Computed values

SevenNet-l3i5 (machine-learned potential) gives tetragonal CuSr2O2ClI (space group I4mm) a formation energy of -1.94 eV atom⁻¹.

HISS predicts that the (10-11) surface of rhombohedral Ga2Ag2Mg2Ba (space group R-3m) (11.6 Å slab) (remark: doubtful: it includes the strain energy of another functional's geometry) has an E_surf of 0.94 J m-2.

DFT-PBEsol predicts that Tb2Mo3Si4 (space group P21/c) has a shortest interatomic distance of 2.503 Å.

DFT-r2SCAN predicts that Te substituting for Ag in delafossite AgAlO2 (space group R-3m) (25% Te) has a unit-cell parameter a of 2.882 Å, a lattice parameter c of 18.90 Å, a mean dopant-site bond length (CN = 2) of 2.170 Å and a relative variation of the volume per atom of 3.008 %.

DFT-r2SCAN gives monoclinic Ag3ScAs2O8 (space group C2/m) a formation energy of -1.50 eV atom⁻¹.

AM05 predicts that the (110) surface of tetragonal Zn3Au4Ni (space group P4/mmm) (4.4 Å slab) (remark: doubtful: it includes the strain energy of another functional's geometry) has an E_surf of 1.33 J m-2.

DFT-PBEsol gives Sb substituting for Ge in MgPt7Ge2Bi2 (space group Fmmm) (1 in 4) a DOS within ~0.4 eV of E_F of 0.526 states/eV per atom.

DFT (LDA) predicts that a Sc-on-Ti substitution in tetragonal Ti4HfC5 (space group I4/m) (1/12 substitution) has a DOS within ~0.4 eV of E_F of 0.179 states/eV per atom.

BEEF-vdW gives a two-dimensional structure of trigonal PtSSe (space group P-3m1) (number of layers: 1) an energy of cleavage of 0.21 J m-2.

MACE-MPA-0 (machine-learned potential) predicts that neutral Cu on the Sn site (site 1 of 2) in monoclinic Sn3GaCuO8 (space group Cm) (26-atom host supercell, chemical potentials taken from the elemental phases) has a formation energy of 2.54 eV.

MS0 predicts that a Bi-on-Al substitution in A15 AlV3 (1/8 substitution) (remark: doubtful) has a total spin magnetic moment of the cell of 10.68 μ_B.

DFT-r2SCAN gives a neutral P-site vacancy in rhombohedral La2PTe (space group R-3m) (28 atoms/cell) a DOS within ~0.4 eV of E_F of 0.474 states/eV per atom.

PBEsol+D3(BJ) gives a neutral Se-on-Te antisite in In2TeSe (space group R-3m) (28-atom cell, from the pure elements) (remark: doubtful: it includes the strain energy of another functional's geometry) a formation energy of -0.09 eV.

DFT-r2SCAN gives monoclinic Ni2Pt5Fe3 (space group P2/m) a formation energy of -0.30 eV atom⁻¹.

DFT-r2SCAN gives the (001) surface of orthorhombic Si3C (space group Cmcm) (10.0 Å slab) an E_surf of 1.58 J m-2.

MACE-MPA-0 (machine-learned potential) gives monoclinic ReVWMoS8 (space group Cm) (remark: doubtful: it includes the strain energy of another functional's geometry) a W2VReS8–Mo2VReS8 mixing energy (Imm2 endmembers as reference) of -0.608 meV per atom.